Simulation summary

With PET-OMAD-S (machine-learned potential), we obtain for orthorhombic InAl5PAs5 in Pmm2 (under 2 GPa) an atomic volume of 22.6 Å³/atom.

Calculations on In3AlP2Sb2 in P3m1 with r²SCAN yield a lowest q = 0 optical phonon frequency ν_opt (minus sign if imaginary) of 33.09 cm⁻¹.